Computed values

* LaNiAs2 (100) [P4/nmm], film thickness 5.9 Å: mBEEF density of states within about 0.2 eV of the Fermi level 0.792 states/eV per atom
* Sc2AlN [P63/mmc], carbon incorporated on the nitrogen sublattice, C doping level: 25%: MS-PBEl density of states within about 0.4 eV of the Fermi level 0.463 states/eV per atom
* Mo2Ru3Ni [P-6m2], tungsten incorporated on the molybdenum sublattice, W doping level: 25%: HISS density of states within about 0.4 eV of the Fermi level 0.601 states/eV per atom, spin polarisation near the Fermi level -3.12 %
* Sn2STe [Pmc21]: r2SCAN shear modulus (Hill average) 14.77 GPa, Young's modulus (Hill average) 36.36 GPa, Poisson's ratio (Hill average) 0.231, longitudinal speed of sound in a polycrystal 2.778 km/s, transverse speed of sound in a polycrystal 1.644 km/s, elastic Debye temperature 174.2 K
* Y2ScTe2 (101) [P4/mbm], film thickness 12.4 Å: BEEF-vdW (remark: doubtful: it includes the strain energy of another functional's geometry) surface energy 0.8 J/m²
* Ni9Ge2As [P4/mmm], bismuth incorporated on the germanium sublattice, 1 of 8 replaced: MACE-MPA-0 (machine-learned potential) substitution energy 1.9 eV
* Ta7Rh6 [R-3m]: HSE06 computed band gap 0.0 eV
* cubic perovskite thallium manganese chloride: r2SCAN+rVV10 largest spin moment on one atom 4.461 μB [measured: TlMnCl3 (phase not stated): ordered moment = 4.7 μB (for Mn, 4.2 K, neutron diffraction)]
* Sr2Ca3Bi2O2 [P-4m2]: PBEsol bulk modulus 50 GPa
* Sr3Cu2O5 [Immm]: MACE-MPA-0 (machine-learned potential) bulk modulus 102 GPa
* Li3VS3Se [R3m]: TASK (remark: doubtful) hole mass (harmonic mean over directions) 2.101 m_e
* PtPdS4 [P21/c], neutral sulfur vacancy (next to 2 Pd and 1 S), 24-atom cell, chemical potentials of the pure elements: optB88-vdW (remark: doubtful: it includes the strain energy of another functional's geometry) defect formation energy 2.0 eV
* Ir8Pt [I4/mmm], (101) surface, 3.5 Å film: r2SCAN surface energy 2.9 J/m²
* CsCdInP2 [C2/m]: PBEsol+D3 (remark: doubtful: it includes the strain energy of another functional's geometry) energy of formation -0.3 eV per atom
* Pt3Cu5 [Cmmm], neutral copper-on-platinum antisite defect (next to 10 Cu and 2 Pt), Pt-rich environment, 32 atoms per supercell: r2SCAN+rVV10+SOC (remark: doubtful: it includes the strain energy of another functional's geometry) defect formation energy 0.5 eV
* RuPdP [F-43m], (110) surface, 7.8 Å film: optB88-vdW density of states within about 0.2 eV of the Fermi level 0.606 states/eV per atom